Relaxed structures from a DFT study of these cases:
- a Ge dangling bond (backed by three Ge) with added OH near the interface of HfO2 on Ge(001)
- a Ge dangling bond (backed by three Ge) near the interface of HfO2 on Ge(001)

They can include metastable forms and reference structures, such as a clean host or a free molecule. Learned potentials proposed many of the starting structures, and made any amorphous part.

A periodic cell (Ge88H4Hf37O87, charge -2), relaxed in r2SCAN:
216
Lattice="11.3521 0 0 0 11.3521 0 -0.0988 -0.4446 27.7928" pbc="T T T"
Ge 11.099 8.947 0.375
Ge 0.506 2.563 0.484
Ge 8.23 5.63 0.513
Ge 5.926 8.041 0.479
Ge 2.757 0.116 0.595
Ge 3.44 5.114 0.615
Ge 8.779 0.135 0.662
Ge 5.3 3.366 0.749
Ge 9.902 7.157 1.629
Ge 7.157 9.888 1.705
Ge 4.315 1.448 1.918
Ge 1.611 4.199 1.931
Ge 1.349 9.993 1.941
Ge 10.175 1.533 2.04
Ge 4.284 6.998 1.954
Ge 7.084 4.243 2.129
Ge 0.002 5.68 3.093
Ge 8.55 8.496 3.228
Ge 5.735 11.279 3.202
Ge 2.809 8.493 3.254
Ge 2.885 2.76 3.438
Ge 8.607 2.835 3.402
Ge 0.056 0.001 3.484
Ge 5.7 5.707 3.499
Ge 7.149 1.327 4.701
Ge 10.03 4.333 4.731
Ge 1.4 7.034 4.652
Ge 4.288 9.912 4.677
Ge 4.284 4.208 4.828
Ge 7.163 7.149 4.792
Ge 9.924 9.878 4.757
Ge 1.482 1.393 4.888
Ge 2.799 5.633 6.138
Ge -0.007 8.419 6.122
Ge 2.891 -0.084 6.201
Ge 8.507 -0.066 6.174
Ge 5.727 2.743 6.151
Ge 0.008 2.834 6.194
Ge 8.545 5.671 6.166
Ge 5.67 8.503 6.162
Ge 4.309 1.357 7.614
Ge 9.927 1.375 7.587
Ge 1.434 4.235 7.625
Ge 7.126 4.198 7.56
Ge 4.23 7.046 7.556
Ge 9.944 7.056 7.627
Ge 1.415 9.832 7.557
Ge 7.097 9.89 7.616
Ge 5.618 5.566 8.945
Ge 5.688 -0.075 9.046
Ge 11.311 -0.127 8.956
Ge 2.847 2.771 9.001
Ge 8.511 2.788 9.009
Ge -0.016 5.613 9.041
Ge 2.78 8.402 8.997
Ge 8.508 8.465 9.037
Ge 1.38 1.315 10.337
Ge 7.11 1.365 10.444
Ge 7.05 6.988 10.353
Ge 4.21 9.827 10.382
Ge 4.238 4.199 10.474
Ge 9.949 4.171 10.463
Ge 1.353 7.037 10.493
Ge 9.944 9.874 10.512
Ge 2.761 -0.108 11.747
Ge -0.007 2.655 11.835
Ge 8.49 5.628 11.798
Ge 5.581 8.346 11.757
Ge 8.538 -0.008 11.894
Ge 5.66 2.733 11.861
Ge 2.69 5.535 11.872
Ge 11.306 8.422 11.993
Ge 7.007 9.869 13.075
Ge 4.121 1.324 13.182
Ge 7.256 4.044 13.22
Ge 4.134 6.942 13.232
Ge 1.285 4.118 13.329
Ge 1.441 9.902 13.337
Ge 9.991 1.319 13.441
Ge 9.867 6.962 13.402
Ge 5.814 5.594 14.322
Ge 5.443 11.107 14.441
Ge 10.775 5.046 14.574
Ge 8.122 8.311 14.555
Ge 3.12 8.69 14.628
Ge 2.568 2.498 14.677
Ge 9.099 3.234 14.722
O 6.683 7.181 14.738
Ge 0.206 0.042 14.896
O 4.346 9.92 15.269
O 1.419 1.302 15.546
H 6.255 0.423 15.575
H 11.24 5.324 15.99
O 3.469 2.815 16.134
O 5.728 5.18 16.052
O 2.507 8.439 16.239
O 7.909 8.774 16.269
O 10.815 10.756 16.332
O 2.899 5.609 16.354
O 8.759 2.945 16.47
O 8.371 5.88 16.703
Hf 6.488 7.081 16.878
O 11.273 7.899 17.044
O 4.215 0.483 17.301
O 4.846 7.984 17.273
Hf 1.751 6.889 17.437
O 7.975 0.483 17.482
O 5.733 2.984 17.491
Hf 7.442 4.146 17.523
Hf 3.915 4.388 17.527
Hf 3.908 9.749 17.568
O 1.984 10.627 17.555
Hf 2.329 1.299 17.681
Hf 6.083 1.041 17.901
O 0.177 5.649 17.97
Hf 0.156 9.706 18.038
O 2.12 3.322 18.095
Hf 8.09 9.808 18.143
Hf 9.744 6.718 18.229
O 6.018 10.226 18.181
O 5.784 5.573 18.4
Hf 9.635 1.578 18.476
O 7.542 7.678 18.537
O 0.41 1.216 18.556
O 9.774 10.915 18.813
O 2.745 5.674 18.88
O 1.805 8.326 18.904
O 9.775 8.628 18.864
O 7.972 2.712 19.05
O 10.389 3.481 19.005
O 8.265 5.238 19.011
Hf 0.841 4.251 19.296
O 3.878 9.887 19.588
O 2.798 1.12 19.724
O 5.67 0.946 19.812
O 4.169 3.754 19.818
Hf 6.722 6.419 19.954
O 0.479 10.21 20.074
O 7.688 10.165 20.117
O 10.151 6.174 20.213
Hf 8.999 4.007 20.514
O 5.892 8.147 20.508
Hf 0.91 0.86 20.637
O 10.025 1.373 20.601
Hf 5.688 10.224 20.566
Hf 4.357 2.076 20.835
O 1.191 2.868 20.839
Hf 3.351 5.442 20.826
Hf 2.351 9.102 20.764
Hf 9.536 10.405 20.93
O 1.189 5.45 21
O 3.284 7.36 21.337
O 7.775 5.416 21.374
O 5.303 5.785 21.489
O 9.507 8.59 21.909
O 10.406 3.922 21.953
Hf 10.943 6.769 21.953
O 1.971 10.856 21.977
O 8.018 3.009 22.113
O 4.115 9.54 22.054
O 5.402 0.305 22.183
O 0.858 8.35 22.171
O 8.329 0.134 22.302
O 10.856 -0.102 22.373
O 5.307 3.133 22.387
Hf 5.119 7.765 22.413
O 3.188 1.744 22.459
O 3.002 4.371 22.48
Hf 0.982 3.9 22.633
O 6.709 9.225 22.702
Hf 9.632 1.855 22.773
Hf 6.684 4.497 22.803
Hf 3.63 -0.118 23.279
O 0.313 2.086 23.435
O 9.53 6.448 23.381
O 6.753 6.722 23.38
O 0.648 5.742 23.52
Hf 0.557 9.923 23.472
Hf 8.359 8.21 23.644
Hf 6.819 -0.16 23.687
Hf 3.864 3.193 23.906
O 4.572 7.497 24.338
O 2.387 9.953 24.345
O 10.29 9.106 24.445
O 9.506 3.386 24.495
O 9.02 0.986 24.572
O 6.519 1.674 24.621
O 1.902 3.712 24.644
O 4.954 4.756 24.553
O 4.978 10.429 24.602
O 7.369 4.537 24.762
O 3.156 1.431 24.922
O 7.911 9.876 24.885
O 0.19 -0.049 25.13
Hf 9.389 5.359 25.102
Hf 1.168 1.757 25.259
Hf 6.087 6.331 25.294
Hf 1.482 5.767 25.424
O 8.113 6.997 25.465
Hf 8.024 2.521 25.632
Hf 3.684 8.923 25.552
Hf 9.632 10.697 25.575
O 2.166 7.58 25.655
O 11.042 5.763 26.159
H 5.599 1.97 26.342
O 5.251 7.86 26.632
O -0.026 2.609 26.656
O 2.777 5.029 26.817
O 8.669 4.2 26.947
H 0.334 8.167 26.851
O 8.476 0.666 26.971
O 6.077 2.553 26.962
O 3.43 9.983 27.242
O 1.617 0.916 27.545
O 6.695 6.093 27.599
O 9.868 9.885 27.553

A periodic cell (Ge88H4Hf37O87, charge -2), relaxed in r2SCAN:
216
Lattice="11.3521 0 0 0 11.3521 0 -0.0988 -0.4446 27.7928" pbc="T T T"
Ge 11.091 8.968 0.381
Ge 0.472 2.574 0.489
Ge 8.223 5.641 0.502
Ge 5.906 8.055 0.479
Ge 2.744 0.13 0.57
Ge 8.742 0.147 0.67
Ge 5.286 3.46 0.69
Ge 3.374 5.149 0.682
Ge 9.898 7.165 1.623
Ge 7.143 9.89 1.713
Ge 4.337 1.479 1.836
Ge 1.343 10.02 1.94
Ge 10.149 1.541 2.044
Ge 1.577 4.182 1.978
Ge 4.271 7.028 1.973
Ge 7.075 4.262 2.122
Ge 11.339 5.696 3.111
Ge 5.719 -0.045 3.176
Ge 8.547 8.501 3.225
Ge 2.797 8.524 3.263
Ge 2.904 2.742 3.421
Ge 8.588 2.853 3.402
Ge 0.045 0.017 3.484
Ge 5.7 5.724 3.5
Ge 7.134 1.338 4.693
Ge 10.012 4.345 4.733
Ge 1.396 7.052 4.654
Ge 4.282 9.943 4.673
Ge 4.279 4.215 4.815
Ge 7.161 7.164 4.794
Ge 9.918 9.889 4.753
Ge 1.488 1.398 4.882
Ge 5.72 2.756 6.147
Ge 2.799 5.643 6.128
Ge -0.012 8.434 6.123
Ge 2.886 -0.073 6.207
Ge 8.501 -0.052 6.166
Ge 0.011 2.848 6.179
Ge 8.538 5.686 6.171
Ge 5.666 8.525 6.153
Ge 4.229 7.061 7.545
Ge 4.305 1.371 7.614
Ge 9.929 1.388 7.575
Ge 1.432 4.25 7.616
Ge 7.121 4.207 7.558
Ge 9.943 7.07 7.627
Ge 1.412 9.84 7.559
Ge 7.093 9.907 7.61
Ge 5.616 5.582 8.938
Ge 5.686 -0.063 9.043
Ge 11.31 -0.113 8.951
Ge 2.842 2.786 8.996
Ge 8.513 2.8 9.003
Ge -0.012 5.626 9.036
Ge 2.781 8.411 8.996
Ge 8.506 8.483 9.03
Ge 1.382 1.324 10.333
Ge 7.048 7.005 10.342
Ge 7.113 1.376 10.437
Ge 4.209 9.839 10.382
Ge 4.234 4.213 10.465
Ge 9.954 4.182 10.456
Ge 1.357 7.048 10.493
Ge 9.944 9.887 10.505
Ge 2.76 -0.096 11.751
Ge -0.002 2.662 11.83
Ge 5.653 2.742 11.846
Ge 8.495 5.648 11.777
Ge 5.581 8.358 11.754
Ge 8.539 0.003 11.887
Ge 2.693 5.544 11.873
Ge -0.044 8.437 11.987
Ge 7.008 9.883 13.07
Ge 4.121 1.34 13.186
Ge 7.256 4.059 13.18
Ge 4.139 6.95 13.233
Ge 1.289 4.122 13.328
Ge 1.439 9.912 13.344
Ge 9.998 1.322 13.434
Ge 9.868 6.976 13.39
Ge 5.829 5.6 14.307
Ge 5.448 -0.23 14.439
Ge 8.128 8.328 14.547
Ge 10.771 5.054 14.556
Ge 3.123 8.699 14.628
Ge 2.565 2.501 14.691
Ge 9.09 3.248 14.674
O 6.69 7.193 14.721
Ge 0.205 0.048 14.912
O 4.344 9.938 15.266
H 6.257 0.432 15.578
O 1.419 1.305 15.564
O 5.773 5.172 16.037
H 11.23 5.32 15.977
O 3.464 2.813 16.151
O 2.525 8.437 16.244
O 7.909 8.787 16.263
O 8.721 2.957 16.41
O 2.935 5.608 16.373
O 10.818 10.765 16.354
O 8.394 5.9 16.679
Hf 6.501 7.085 16.858
O -0.055 7.893 17.034
O 4.236 0.492 17.319
O 4.867 7.998 17.256
Hf 1.771 6.886 17.442
O 7.994 0.475 17.491
O 5.73 2.99 17.501
Hf 7.443 4.151 17.486
Hf 3.925 4.379 17.55
Hf 3.926 9.759 17.56
O 2 10.622 17.559
Hf 2.349 1.295 17.701
Hf 6.108 1.055 17.922
O 0.2 5.634 17.944
Hf 0.17 9.698 18.048
O 2.139 3.314 18.128
Hf 9.767 6.704 18.196
Hf 8.099 9.799 18.15
O 6.025 10.234 18.199
O 5.782 5.576 18.384
Hf 9.653 1.553 18.489
O 7.539 7.683 18.525
O 0.428 1.192 18.573
O 9.783 8.607 18.842
O 9.78 10.895 18.839
O 2.749 5.661 18.906
O 1.799 8.31 18.915
O 7.988 2.709 19.012
O 10.416 3.463 18.98
O 8.276 5.238 18.974
Hf 0.855 4.266 19.308
O 3.872 9.875 19.582
O 5.687 0.953 19.83
O 2.82 1.121 19.751
O 4.189 3.744 19.868
Hf 6.725 6.424 19.93
O 0.494 10.199 20.08
O 7.686 10.153 20.128
O 10.19 6.132 20.185
Hf 9.034 4.016 20.468
O 5.885 8.142 20.502
Hf 0.921 0.855 20.645
O 10.025 1.37 20.604
Hf 5.676 10.218 20.553
Hf 2.35 9.088 20.77
Hf 4.377 2.067 20.887
O 1.196 2.868 20.851
Hf 3.357 5.42 20.862
O 1.204 5.437 21.025
Hf 9.526 10.4 20.951
O 7.821 5.447 21.331
O 3.293 7.344 21.337
O 5.326 5.77 21.473
O 10.404 3.929 21.948
O 9.5 8.577 21.91
O 8.014 3.009 22.03
Hf 10.927 6.745 21.954
O 4.114 9.531 22.05
O 1.964 10.846 21.983
O 5.378 0.306 22.181
O 0.849 8.326 22.169
O 8.319 0.132 22.323
O 10.851 -0.11 22.38
Hf 5.118 7.751 22.408
O 3.175 1.754 22.479
O 5.287 3.181 22.484
Hf 0.978 3.891 22.648
O 3.009 4.416 22.573
Hf 6.755 4.49 22.736
O 6.706 9.191 22.708
Hf 9.61 1.853 22.78
Hf 3.604 -0.123 23.286
O 0.279 2.085 23.448
O 9.494 6.434 23.372
O 6.711 6.675 23.384
O 0.606 5.722 23.525
Hf 0.54 9.899 23.472
Hf 6.785 -0.19 23.693
Hf 8.342 8.191 23.653
Hf 3.825 3.184 23.991
O 4.535 7.43 24.33
O 2.374 9.922 24.327
O 10.265 9.091 24.445
O 9.419 3.382 24.459
O 9.079 0.982 24.605
O 6.569 1.649 24.558
O 4.96 10.398 24.588
O 1.858 3.697 24.685
O 7.284 4.534 24.716
O 3.096 1.399 24.918
O 7.896 9.868 24.893
O 4.808 4.628 25.019
O 0.192 -0.091 25.139
Hf 9.337 5.35 25.102
Hf 1.118 1.735 25.277
Hf 6.038 6.303 25.313
Hf 1.429 5.758 25.444
O 8.074 6.985 25.463
Hf 3.655 8.893 25.542
Hf 7.984 2.48 25.639
O 2.135 7.568 25.642
Hf 9.62 10.678 25.582
O 10.975 5.79 26.143
H 5.533 3.527 26.196
O 5.229 7.86 26.627
O 11.254 2.591 26.662
O 6.009 2.933 26.84
H 0.315 8.201 26.847
O 8.645 4.23 26.915
O 2.559 5.059 26.95
O 8.397 0.677 26.983
O 3.373 9.97 27.211
O 1.587 0.935 27.54
O 6.679 6.109 27.61
O 9.846 9.907 27.568

A periodic cell (Ge88H4Hf37O87, charge -1, net moment 1 μB), relaxed in r2SCAN:
216
Lattice="11.3521 0 0 0 11.3521 0 -0.0988 -0.4446 27.7928" pbc="T T T"
Ge 5.413 3.087 0.404
Ge 0.474 2.443 0.535
Ge 8.179 5.548 0.49
Ge 5.828 7.943 0.517
Ge 11.222 8.718 0.461
Ge 3.391 4.97 0.63
Ge 2.753 0.033 0.66
Ge 8.856 10.985 0.817
Ge 9.909 6.975 1.676
Ge 4.39 1.358 1.892
Ge 7.117 9.627 1.86
Ge 10.117 1.328 2.007
Ge 1.574 4.069 1.996
Ge 6.967 4.09 2.031
Ge 4.202 6.867 1.983
Ge 1.367 9.892 2.011
Ge -0.004 5.549 3.18
Ge 5.731 11.168 3.248
Ge 8.552 2.725 3.315
Ge 8.568 8.293 3.32
Ge 2.83 8.411 3.312
Ge 2.933 2.64 3.432
Ge 5.701 5.594 3.464
Ge 0.06 11.266 3.519
Ge 7.148 1.239 4.699
Ge 9.965 4.171 4.726
Ge 1.407 6.945 4.68
Ge 4.291 9.811 4.737
Ge 4.298 4.117 4.817
Ge 7.145 6.982 4.832
Ge 9.931 9.775 4.771
Ge 1.507 1.303 4.891
Ge 2.832 5.552 6.141
Ge 0.019 8.351 6.146
Ge 5.741 2.671 6.154
Ge 0.031 2.758 6.193
Ge 8.555 5.552 6.206
Ge 5.705 8.416 6.194
Ge 2.913 11.205 6.238
Ge 8.527 11.212 6.17
Ge 4.33 1.3 7.627
Ge 9.943 1.302 7.578
Ge 7.126 4.111 7.585
Ge 1.451 4.173 7.615
Ge 4.246 6.973 7.568
Ge 9.967 6.98 7.623
Ge 1.435 9.765 7.576
Ge 7.121 9.833 7.619
Ge 5.725 -0.118 9.049
Ge 2.887 2.741 9.008
Ge 8.55 2.737 9.016
Ge 5.667 5.539 8.967
Ge 0.032 5.572 9.036
Ge 2.825 8.363 9.015
Ge 8.559 8.433 9.032
Ge 0.013 11.205 8.969
Ge 1.431 1.288 10.346
Ge 7.091 6.98 10.347
Ge 7.144 1.326 10.438
Ge 9.994 4.136 10.441
Ge 4.249 9.799 10.388
Ge 4.266 4.176 10.469
Ge 1.39 7.001 10.492
Ge 9.981 9.847 10.501
Ge 2.825 -0.113 11.764
Ge 0.055 2.65 11.827
Ge 5.711 2.728 11.842
Ge 8.559 5.635 11.758
Ge 5.645 8.352 11.768
Ge 8.604 -0.003 11.893
Ge 2.762 5.545 11.89
Ge 0.026 8.433 11.99
Ge 7.311 4.064 13.149
Ge 7.067 9.887 13.067
Ge 4.18 1.339 13.182
Ge 4.202 6.956 13.249
Ge 1.341 4.117 13.311
Ge 10.059 1.325 13.432
Ge 9.916 6.97 13.366
Ge 1.499 9.905 13.352
Ge 5.914 5.618 14.289
Ge 5.526 -0.204 14.445
Ge 8.203 8.345 14.536
Ge 9.142 3.272 14.633
Ge 10.839 5.07 14.558
Ge 3.198 8.719 14.648
Ge 2.634 2.527 14.683
O 6.765 7.215 14.68
Ge 0.273 0.064 14.909
O 4.396 9.985 15.246
O 1.484 1.33 15.529
H 6.336 0.457 15.576
O 5.85 5.194 16.006
H 11.287 5.322 15.985
O 3.525 2.865 16.126
O 2.573 8.476 16.246
O 7.964 8.822 16.232
O 8.728 3.012 16.346
O 10.866 10.788 16.334
O 2.982 5.656 16.373
O 8.447 5.947 16.652
Hf 6.542 7.124 16.829
O -0.005 7.925 17.007
O 4.922 8.059 17.203
O 4.27 0.551 17.327
Hf 1.804 6.926 17.442
O 8.039 0.523 17.478
O 5.756 3.035 17.497
Hf 7.468 4.191 17.465
Hf 3.943 4.403 17.56
Hf 3.988 9.814 17.585
O 2.039 10.652 17.553
Hf 2.369 1.316 17.72
Hf 6.153 1.103 17.942
O 0.226 5.658 17.91
O 2.141 3.344 18.092
Hf 0.204 9.723 18.051
Hf 8.129 9.84 18.134
O 6.061 10.29 18.147
Hf 9.8 6.725 18.172
O 5.804 5.626 18.344
Hf 9.684 1.58 18.5
O 7.552 7.735 18.497
O 0.442 1.219 18.564
O 9.807 8.632 18.787
O 9.807 10.921 18.842
O 8.298 5.279 18.947
O 2.749 5.69 18.904
O 1.807 8.348 18.922
O 8.005 2.744 18.988
O 10.43 3.498 18.969
Hf 0.871 4.299 19.296
O 3.911 9.907 19.599
O 5.709 0.987 19.841
O 2.82 1.133 19.751
O 4.181 3.775 19.823
Hf 6.734 6.486 19.892
O 0.52 10.244 20.083
O 7.699 10.212 20.102
O 10.219 6.154 20.17
Hf 9.048 4.055 20.463
O 5.887 8.192 20.476
O 10.039 1.401 20.605
Hf 5.715 10.271 20.613
Hf 0.925 0.89 20.663
O 1.233 2.9 20.828
Hf 2.353 9.145 20.785
Hf 4.372 2.101 20.872
Hf 3.364 5.446 20.862
O 1.215 5.464 21.029
Hf 9.514 10.485 20.961
O 7.828 5.504 21.286
O 3.283 7.38 21.332
O 5.328 5.83 21.425
O 10.43 3.908 21.92
Hf 10.975 6.771 21.936
O 9.492 8.655 21.878
O 8.014 3.079 22.046
O 1.94 10.9 22.015
O 4.072 9.579 22.074
O 5.352 0.365 22.189
O 0.849 8.377 22.189
O 8.294 0.234 22.314
O 10.816 -0.069 22.416
O 5.283 3.247 22.369
Hf 5.1 7.82 22.374
O 3.185 1.806 22.489
Hf 1.024 3.897 22.645
O 3.035 4.438 22.566
O 6.658 9.336 22.61
Hf 6.701 4.591 22.655
Hf 9.604 1.916 22.813
Hf 3.58 -0.067 23.317
O 9.504 6.487 23.303
O 6.724 6.774 23.316
O 0.297 2.104 23.444
O 0.582 5.708 23.521
Hf 0.502 9.941 23.512
Hf 8.326 8.235 23.567
Hf 6.765 -0.068 23.708
Hf 3.928 3.187 23.993
O 4.608 7.568 24.323
O 9.48 3.414 24.425
O 2.327 10.01 24.397
O 6.237 1.859 24.488
O 10.244 9.094 24.46
O 7.311 4.604 24.605
O 4.955 10.466 24.608
O 8.75 1.021 24.693
O 1.909 3.707 24.683
O 4.851 4.786 24.808
O 7.852 9.865 24.786
O 3.087 1.407 24.93
Hf 9.402 5.412 25.04
O 0.042 -0.003 25.152
Hf 1.122 1.76 25.275
Hf 6.053 6.388 25.277
Hf 7.772 2.733 25.426
Hf 1.467 5.75 25.426
O 8.092 7.014 25.405
Hf 3.659 8.942 25.547
O 2.183 7.561 25.563
Hf 9.514 10.645 25.615
O 11.003 5.805 26.123
O -0.022 2.58 26.729
O 5.204 7.842 26.664
O 8.576 4.318 26.793
O 2.524 5.098 26.99
H 0.562 7.917 27.008
O 8.261 -0.003 27.137
H 7.3 1.114 27.314
O 6.944 2.069 27.251
O 3.382 9.901 27.278
O 1.586 0.813 27.616
O 6.68 6.088 27.608
O 9.967 9.563 27.585

A periodic cell (Ge88H4Hf37O87), relaxed in r2SCAN:
216
Lattice="11.3521 0 0 0 11.3521 0 -0.0988 -0.4446 27.7928" pbc="T T T"
Ge 11.096 8.889 0.375
Ge 0.517 2.505 0.489
Ge 8.222 5.576 0.533
Ge 5.901 7.991 0.491
Ge 2.771 0.067 0.604
Ge 5.408 3.322 0.643
Ge 3.466 5.041 0.588
Ge 8.773 0.047 0.677
Ge 9.897 7.091 1.641
Ge 7.137 9.826 1.717
Ge 4.355 1.43 1.859
Ge 1.616 4.155 1.921
Ge 1.349 9.944 1.932
Ge 10.165 1.468 2.021
Ge 4.268 6.931 1.956
Ge 7.075 4.207 2.162
Ge 0.029 5.651 3.118
Ge 2.819 8.454 3.25
Ge 8.558 8.456 3.236
Ge 5.732 11.256 3.196
Ge 2.928 2.729 3.406
Ge 8.611 2.791 3.392
Ge 0.071 -0.034 3.477
Ge 5.711 5.685 3.512
Ge 7.15 1.289 4.693
Ge 10.022 4.278 4.721
Ge 1.419 7.008 4.66
Ge 9.939 9.848 4.746
Ge 4.289 9.878 4.674
Ge 4.299 4.177 4.819
Ge 7.167 7.122 4.796
Ge 1.51 1.37 4.855
Ge 5.748 2.727 6.145
Ge 2.832 5.61 6.135
Ge 0.021 8.413 6.121
Ge 2.916 -0.09 6.197
Ge 8.53 -0.087 6.161
Ge 0.052 2.823 6.181
Ge 8.574 5.66 6.167
Ge 5.698 8.501 6.17
Ge 7.144 4.184 7.548
Ge 4.252 7.035 7.546
Ge 4.336 1.343 7.607
Ge 9.948 1.363 7.558
Ge 1.464 4.224 7.615
Ge 9.979 7.045 7.616
Ge 1.441 9.825 7.551
Ge 7.124 9.888 7.611
Ge 5.672 5.589 8.944
Ge 0.011 -0.098 8.952
Ge 5.727 -0.072 9.041
Ge 2.895 2.778 8.997
Ge 8.551 2.792 8.995
Ge 0.029 5.615 9.027
Ge 2.824 8.411 8.997
Ge 8.556 8.479 9.025
Ge 1.433 1.326 10.335
Ge 7.094 7.015 10.34
Ge 7.147 1.369 10.427
Ge 9.993 4.176 10.434
Ge 4.255 9.834 10.377
Ge 4.277 4.211 10.454
Ge 1.392 7.04 10.479
Ge 9.978 9.89 10.491
Ge 2.821 -0.09 11.747
Ge 0.051 2.682 11.818
Ge 5.712 2.758 11.839
Ge 8.548 5.659 11.757
Ge 5.645 8.38 11.763
Ge 8.596 0.027 11.893
Ge 2.759 5.569 11.875
Ge 0.016 8.462 11.976
Ge 7.065 9.904 13.079
Ge 4.172 1.356 13.167
Ge 7.308 4.085 13.159
Ge 4.202 6.972 13.235
Ge 1.339 4.139 13.308
Ge 1.495 9.926 13.334
Ge 10.06 1.351 13.426
Ge 9.909 6.993 13.359
Ge 5.894 5.624 14.3
Ge 5.5 -0.198 14.442
Ge 8.191 8.343 14.55
Ge 9.14 3.285 14.645
Ge 10.834 5.092 14.554
Ge 3.174 8.715 14.632
Ge 2.627 2.534 14.673
O 6.762 7.205 14.708
Ge 0.271 0.073 14.897
O 4.374 9.979 15.241
O 1.487 1.331 15.53
H 6.303 0.46 15.581
O 5.806 5.188 16.017
H 11.28 5.361 15.978
O 3.553 2.866 16.093
O 2.543 8.453 16.229
O 2.942 5.635 16.345
O 7.977 8.786 16.261
O 10.871 10.768 16.312
O 8.723 2.991 16.352
O 8.423 5.904 16.694
Hf 6.539 7.091 16.857
O 11.288 7.906 17.034
O 4.912 8.037 17.195
O 4.255 0.515 17.322
Hf 1.768 6.893 17.428
O 8.018 0.485 17.488
O 5.755 3.007 17.489
Hf 7.466 4.155 17.487
Hf 3.94 4.396 17.52
Hf 3.959 9.78 17.559
O 2.019 10.622 17.554
Hf 2.353 1.285 17.723
Hf 6.138 1.078 17.927
O 0.195 5.641 17.942
Hf 0.188 9.699 18.038
O 2.141 3.316 18.062
Hf 8.117 9.805 18.144
Hf 9.766 6.709 18.232
O 6.047 10.248 18.19
O 5.792 5.598 18.365
Hf 9.668 1.547 18.522
O 7.563 7.681 18.53
O 0.433 1.2 18.576
O 9.809 10.883 18.806
O 2.751 5.667 18.871
O 1.798 8.312 18.908
O 9.81 8.609 18.907
O 7.982 2.698 19.009
O 10.4 3.471 18.991
O 8.275 5.228 18.996
Hf 0.856 4.242 19.271
O 3.892 9.859 19.577
O 2.81 1.099 19.748
O 5.697 0.95 19.827
O 4.18 3.741 19.809
Hf 6.732 6.41 19.935
O 7.71 10.133 20.112
O 0.501 10.202 20.079
O 10.167 6.115 20.209
Hf 9.017 3.993 20.506
O 5.904 8.133 20.509
Hf 5.7 10.209 20.541
O 10.026 1.364 20.613
Hf 0.911 0.845 20.68
Hf 4.368 2.067 20.837
O 1.195 2.859 20.817
Hf 3.35 5.42 20.82
Hf 2.353 9.085 20.768
Hf 9.571 10.316 20.916
O 1.197 5.426 20.987
O 3.283 7.337 21.339
O 7.778 5.391 21.354
O 5.308 5.768 21.472
O 9.508 8.515 21.916
O 10.393 3.914 21.974
Hf 10.95 6.73 21.951
O 1.97 10.831 21.997
O 8.016 2.977 22.132
O 4.116 9.514 22.052
O 5.419 0.258 22.177
O 0.853 8.334 22.174
O 8.346 0.059 22.268
O 10.845 -0.157 22.372
O 5.316 3.112 22.394
Hf 5.111 7.735 22.403
O 3.202 1.717 22.461
O 3.009 4.339 22.47
Hf 0.98 3.874 22.613
O 6.727 9.181 22.709
Hf 9.588 1.815 22.809
Hf 6.677 4.492 22.78
Hf 3.631 -0.146 23.277
O 0.305 2.048 23.394
O 9.543 6.378 23.39
O 6.749 6.673 23.386
O 0.669 5.719 23.505
Hf 0.541 9.886 23.494
Hf 6.852 -0.292 23.633
Hf 8.382 8.122 23.665
Hf 3.857 3.169 23.908
O 4.585 7.482 24.338
O 2.36 9.972 24.387
O 8.698 0.929 24.543
O 10.273 9.074 24.466
O 9.509 3.272 24.573
O 1.887 3.68 24.629
O 4.937 4.742 24.559
O 4.97 10.384 24.604
O 6.22 1.573 24.676
O 7.353 4.431 24.748
O 3.136 1.404 24.921
O 7.88 9.767 24.907
O 0.072 -0.015 25.109
Hf 9.411 5.271 25.105
Hf 1.15 1.741 25.236
Hf 6.069 6.293 25.3
H 5.609 1.365 25.4
Hf 1.491 5.742 25.407
O 8.115 6.894 25.468
Hf 3.68 8.901 25.549
O 2.156 7.562 25.629
Hf 9.555 10.68 25.571
Hf 7.89 2.555 25.725
O 11.051 5.721 26.142
O 5.236 7.803 26.643
O 0.016 2.598 26.675
O 2.778 5.017 26.817
H 0.314 8.086 26.85
O 8.469 0.585 26.995
O 6.259 2.627 26.994
O 8.698 4.179 26.957
O 3.446 9.922 27.265
O 9.843 9.798 27.547
O 1.6 0.84 27.559
O 6.702 6.06 27.628
